Simulation summary

La2RhAu3Zn4 (P-4m2), neutral Au vacancy (4-fold site), 30-atom cell; HSE06; density of states within about 0.4 eV of the Fermi energy 0.489 states/eV per atom
AuSnSb2 (I-42d); r²SCAN; density of states within about 0.4 eV of the Fermi energy 0.433 states/eV per atom
ScHf4N5 (C2/m); BEEF-vdW; density of states within about 0.4 eV of the Fermi energy 0.270 states/eV per atom
AuAg2SiSe4 (I-42m), Sb substituting for Si, 1 in 4; HSE06; density of states within about 0.4 eV of the Fermi energy 0.418 states/eV per atom
URhGa (P-62m), Pb substituting for Ga, 11.1% Pb; TM; density of states within about 0.4 eV of the Fermi energy 1.331 states/eV per atom; spin polarisation of the electronic states near the Fermi level 50.13 %; cell spin magnetic moment 16.76 Bohr magnetons; largest on-site spin moment 1.924 Bohr magnetons
Mg3RhPd2Ga3 (P-62m); r²SCAN; density of states within about 0.4 eV of the Fermi energy 0.389 states/eV per atom
HfNiSi$_2$ (P4/nmm), cobalt atom occupying a nickel lattice site (CoNi), 1 of 8 replaced; r²SCAN; density of states within about 0.4 eV of the Fermi energy 0.520 states/eV per atom; spin polarisation of the electronic states near the Fermi level 3.04 %; cell spin magnetic moment 1.939 Bohr magnetons; largest on-site spin moment 1.075 Bohr magnetons
K4W2OCl10 (Fmmm), S substituting for Cl (3-fold site), 1 in 20; LDA; density of states within about 0.4 eV of the Fermi energy 0.546 states/eV per atom
ordered In$_{2.5}$Al$_{0.5}$N$_2$As (P3m1); HISS; density of states within about 0.4 eV of the Fermi energy 0.101 states/eV per atom
BaAuZn$_2$Ge (I4mm), indium atom occupying a gold lattice site (InAu), 1 of 5 replaced; PBEsol; density of states within about 0.4 eV of the Fermi energy 0.377 states/eV per atom
YZr$_3$C$_2$S$_2$ (P3m1), silicon atom occupying a carbon lattice site (SiC) (next to 6 Zr), 1 of 8 replaced; HSEsol; density of states within about 0.4 eV of the Fermi energy 0.264 states/eV per atom
Ca$_3$Ni$_4$Sn$_4$ (I$\bar{4}$3m); r²SCAN; density of states within about 0.4 eV of the Fermi energy 0.587 states/eV per atom
MoIrCo2 (P4/mmm), Rh substituting for Ir, 1 in 8; BEEF-vdW; density of states within about 0.4 eV of the Fermi energy 0.979 states/eV per atom; spin polarisation of the electronic states near the Fermi level 2.34 %; cell spin magnetic moment 6.162 Bohr magnetons; largest on-site spin moment 0.479 Bohr magnetons
AuAg5Zn6 (P-1), neutral Zn vacancy (12-fold site), 24-atom cell; r²SCAN (remark: doubtful: the k-mesh, or the interpolation on it, may be too coarse); density of states within about 0.4 eV of the Fermi energy 0.258 states/eV per atom
Ru$_2$Ni$_2$Cu$_3$ (R3m); r2SCAN+SOC; density of states within about 0.4 eV of the Fermi energy 0.998 states/eV per atom
pyrochlore Eu$_2$Hf$_2$O$_7$, neutral oxygen vacancy (VO) (next to 2 Hf), 44-atom supercell; PBEsol; density of states within about 0.4 eV of the Fermi energy 1.025 states/eV per atom; spin polarisation of the electronic states near the Fermi level 100 %; cell spin magnetic moment 50 Bohr magnetons; largest on-site spin moment 6.204 Bohr magnetons